{"compound": "rhombohedral ordered Mg0.5Zn0.5SnO3", "space_group": "R3, #146", "system": "+1.5% biaxial strain parallel to (0001)", "method": "GGA-PBEsol", "E_strained − E_unstrained [meV/atom]": 5.472, "half-trace of the in-plane stress tensor (compression negative) [GPa]": 5.083}
{"compound": "wurtzite cadmium sulfide", "system": "-1.6% biaxial strain parallel to (0001)", "method": "DFT-LDA", "E_strained − E_unstrained [meV/atom]": 3.917, "half-trace of the in-plane stress tensor (compression negative) [GPa]": -1.616}
{"compound": "γ-TeO2", "space_group": "P212121", "system": "-1% biaxial strain in the (100) plane", "method": "SevenNet-l3i5 (machine-learned potential)", "E_strained − E_unstrained [meV/atom]": 0.539, "half-trace of the in-plane stress tensor (compression negative) [GPa]": -0.538}
{"compound": "orthorhombic Mg2O3Zn", "space_group": "Immm, #71", "system": "+1.5% biaxial strain parallel to (001)", "method": "rigid-ion Morse (force field)", "E_strained − E_unstrained [meV/atom]": 4.506, "half-trace of the in-plane stress tensor (compression negative) [GPa]": 5.038}
{"compound": "L10 PtFe", "space_group": "P4/mmm", "system": "-4.5% biaxial strain in the (110) plane", "method": "MEAM (force field)", "remark": "not the ground state", "E_strained − E_unstrained [meV/atom]": 41.36, "half-trace of the in-plane stress tensor (compression negative) [GPa]": -12.51}
{"compound": "orthorhombic IrMoO5", "space_group": "Amm2, #38", "system": "-2.4% biaxial strain parallel to (001)", "method": "r²SCAN", "remark": "doubtful", "E_strained − E_unstrained [meV/atom]": 29.48}
{"compound": "orthorhombic ordered Ba0.5Sr0.5CuO2", "space_group": "Amm2, #38", "system": "-0.8% strain applied along the [100] axis", "method": "MACE-MPA-0 (machine-learned potential)", "E_strained − E_unstrained [meV/atom]": 0.468, "longitudinal stress in uniaxial tension (+) or compression (−) [GPa]": -1.179}
{"compound": "Ba4PbTi5O15", "space_group": "P4/mmm", "system": "+2.25% biaxial strain in the (001) plane", "method": "GGA-PBE", "E_strained − E_unstrained [meV/atom]": 11.44, "half-trace of the in-plane stress tensor (compression negative) [GPa]": 6.224}
{"compound": "MgAgAs-type LuNiSb", "system": "+3.6% biaxial strain parallel to (111)", "method": "GGA-PBEsol", "E_strained − E_unstrained [meV/atom]": 30.19, "half-trace of the in-plane stress tensor (compression negative) [GPa]": 6.515}
{"compound": "monoclinic Mo2NbS8W", "space_group": "Cm, #8", "system": "+1.2% strain applied along the [010] axis", "method": "PBE+D3(BJ)", "E_strained − E_unstrained [meV/atom]": 1.346, "longitudinal stress in uniaxial tension (+) or compression (−) [GPa]": 2.367}
{"compound": "MgZn2O3", "space_group": "P-3m1", "system": "+4.5% biaxial strain in the (0001) plane, other dimensions held", "method": "SevenNet-0 (machine-learned potential)", "E_strained − E_unstrained [meV/atom]": 46.78, "half-trace of the in-plane stress tensor (compression negative) [GPa]": 15.61}
{"compound": "orthorhombic titanium orthosilicate", "space_group": "Cmmm, #65", "system": "-1% strain applied along the [001] axis", "method": "MACE-MPA-0 (machine-learned potential)", "E_strained − E_unstrained [meV/atom]": 1.258, "longitudinal stress in uniaxial tension (+) or compression (−) [GPa]": -4.353}
{"compound": "wurtzite beryllium oxide", "space_group": "P63mc, #186", "system": "+0.8% strain applied along the [0001] axis", "method": "PBEsol+D3(BJ)", "E_strained − E_unstrained [meV/atom]": 0.721, "longitudinal stress in uniaxial tension (+) or compression (−) [GPa]": 3.796}
{"compound": "ordered InTe0.25Se0.625S0.125", "system": "two-dimensional crystal, uniaxial ΔL/L0 = -3% along the in-plane direction orthogonal to a shortest lattice vector", "method": "MACE-MPA-0 (machine-learned potential)", "E_strained − E_unstrained [meV/atom]": 4.717, "uniaxial stress (tension positive) [N/m]": -1.351}
{"compound": "monoclinic GeN4Si2", "space_group": "P21/m, #11", "system": "-0.5% strain applied along the [001] axis", "method": "SevenNet-0 (machine-learned potential)", "E_strained − E_unstrained [meV/atom]": 0.237, "longitudinal stress in uniaxial tension (+) or compression (−) [GPa]": -1.337}
{"compound": "tetragonal HfN3NbTi", "space_group": "I4mm, #107", "system": "+0.5% strain applied along the [110] axis", "method": "SevenNet-l3i5 (machine-learned potential)", "E_strained − E_unstrained [meV/atom]": 0.338, "longitudinal stress in uniaxial tension (+) or compression (−) [GPa]": 1.946}